Calculated properties

| Formula | Symmetry | System | Theory | Longest distance from Rh to its first shell of neighbours [Å] | Strain normal to the (001) plane [%] |
|---|---|---|---|---|---|
| Fe2RhCo | Cmcm | +3% biaxial strain in the (001) plane | GGA-PBE | 3.020 | -2.462 |